Computed values

## Ag1 As1 F7(011) surface in #62, F-terminated, with F beneath
r²SCAN results
on-site magnetic moment μ of the outermost Ag atoms: 0.46 Bohr magnetons